DFT results

B3LYP run on Mg6Si2NF (Fm-3m, cubic), -0.8% biaxial strain in the (111) plane finished: total energy per atom referenced to zero strain = 1.036 meV per atom, average in-plane stress (tensile positive) = -1.234 GPa
DFT (r2SCAN) run on ordered CdS0.2Se0.2Te0.6 (Cm, monoclinic), +4.5% biaxial strain in the (001) plane, other dimensions held (remark: doubtful: two programs disagree under PBEsol) finished: total energy per atom referenced to zero strain = 33.84 meV per atom
SevenNet-l3i5 (machine-learned potential) run on W3Au (Pm-3n), -1.6% uniaxial strain along [111] finished: total energy per atom referenced to zero strain = 1.264 meV per atom, uniaxial stress σ (positive in tension) = -1.535 GPa
rVV10 run on Sr2Pd4As3Pb (P-4m2, tetragonal), -2.25% biaxial strain in the (110) plane (remark: doubtful) finished: total energy per atom referenced to zero strain = 5.921 meV per atom
PET-OMat-S (machine-learned potential) run on MnSn2 (I4/mcm, tetragonal), +1.2% biaxial strain in the (110) plane finished: total energy per atom referenced to zero strain = 3.206 meV per atom, average in-plane stress (tensile positive) = 2.121 GPa
PET-OMAD-S (machine-learned potential) run on La3BiSe2 (P-3m1, trigonal), +1.5% biaxial strain in the (0001) plane, other dimensions held finished: total energy per atom referenced to zero strain = 5.371 meV per atom, average in-plane stress (tensile positive) = 1.803 GPa
PET-MAD-S 1.6 (machine-learned potential) run on InAlS3 (P63/mmc, hexagonal), +1% biaxial strain in the (10-10) plane finished: total energy per atom referenced to zero strain = 1.519 meV per atom, average in-plane stress (tensile positive) = 1.146 GPa
SevenNet-l3i5 (machine-learned potential) run on IrIn2BiO8 (Cmmm, orthorhombic), +1.6% biaxial strain in the (001) plane, other dimensions held finished: total energy per atom referenced to zero strain = 6.570 meV per atom, average in-plane stress (tensile positive) = 4.757 GPa
PET-OMAD-S (machine-learned potential) run on CuGePS (R3m), +1.5% shear strain between [0001] and [1-100] finished: total energy per atom referenced to zero strain = 0.453 meV per atom, shear stress σs = 0.515 GPa
CHGNet 0.3.0+D3(BJ) (machine-learned potential) run on SeO2 (P212121), +3.6% shear strain between [100] and [001] finished: total energy per atom referenced to zero strain = 0.845 meV per atom, shear stress σs = 0.577 GPa
PET-OMAD-S+D3(BJ) (machine-learned potential) run on Hf2SnSSe5 (P3m1, trigonal), -1% biaxial strain in the (0001) plane finished: total energy per atom referenced to zero strain = 1.970 meV per atom, average in-plane stress (tensile positive) = -1.413 GPa
MACE-MPA-0 (machine-learned potential) run on Fe2Pd3Pt2Ni (Amm2, orthorhombic), -1.5% uniaxial strain along [010] finished: total energy per atom referenced to zero strain = 2.378 meV per atom, uniaxial stress σ (positive in tension) = -3.688 GPa
DFT-PBEsol run on ordered Hg0.4Cd0.6S0.8Te0.2 (R3m, rhombohedral), +1.5% biaxial strain in the (10-10) plane finished: total energy per atom referenced to zero strain = 2.292 meV per atom, average in-plane stress (tensile positive) = 1.059 GPa
DFT (r2SCAN) run on bronze-phase TiO2, +1% uniaxial strain along [100] finished: total energy per atom referenced to zero strain = 0.712 meV per atom, uniaxial stress σ (positive in tension) = 2.114 GPa
DFT-PBEsol run on ordered PtSn0.5Ge0.5Se (P21, monoclinic), -3% biaxial strain in the (001) plane finished: total energy per atom referenced to zero strain = 31.73 meV per atom, average in-plane stress (tensile positive) = -8.973 GPa
PET-OMAD-S (machine-learned potential) run on orthorhombic CV2, -2% uniaxial strain along [100] finished: total energy per atom referenced to zero strain = 3.930 meV per atom, uniaxial stress σ (positive in tension) = -5.968 GPa
PBEsol+D3 run on ordered Ca3Sn0.5Si0.5O (P4/mmm, tetragonal), +1.2% biaxial strain in the (110) plane finished: total energy per atom referenced to zero strain = 2.736 meV per atom, average in-plane stress (tensile positive) = 1.732 GPa
MACE-MPA-0 (machine-learned potential) run on Sr2Mo2CP2 (C2/m, monoclinic), -1% biaxial strain in the (100) plane finished: total energy per atom referenced to zero strain = 1.629 meV per atom, average in-plane stress (tensile positive) = -1.331 GPa
EAM (force field) run on NiAgCuAl (Pmmm, orthorhombic), +3% biaxial strain in the (001) plane (remark: doubtful: it relaxed to a cell whose proportions differ from the given one's by over 8%) finished: total energy per atom referenced to zero strain = 7.457 meV per atom, average in-plane stress (tensile positive) = 2.507 GPa
DFT-PBEsol run on vacancy-ordered double perovskite Rb2SeBr6 (Fm-3m, cubic), +1.2% uniaxial strain along [111] finished: total energy per atom referenced to zero strain = 0.274 meV per atom, uniaxial stress σ (positive in tension) = 0.256 GPa
vdW-DF2 run on TiSn2Pt2Se10 (P3m1, trigonal), -1.2% uniaxial strain along [1-100] (remark: doubtful: the cells may differ in a second way, such as a distortion that only some of them made, so their differences needn't come from the stated change) finished: total energy per atom referenced to zero strain = 0.377 meV per atom, uniaxial stress σ (positive in tension) = -1.004 GPa
MACE-MPA-0 (machine-learned potential) run on PdNi2B (Cmcm, orthorhombic), -0.5% biaxial strain in the (001) plane finished: total energy per atom referenced to zero strain = 0.418 meV per atom, average in-plane stress (tensile positive) = -1.266 GPa
PET-OMAD-S (machine-learned potential) run on Pb2SeS (P4/mmm), +4.5% shear strain between [001] and [110] finished: total energy per atom referenced to zero strain = 1.962 meV per atom, shear stress σs = 0.522 GPa
OFR2 run on Ru2BiO6 (P-31m, trigonal), +1% biaxial strain in the (0001) plane finished: total energy per atom referenced to zero strain = 1.681 meV per atom, average in-plane stress (tensile positive) = 2.133 GPa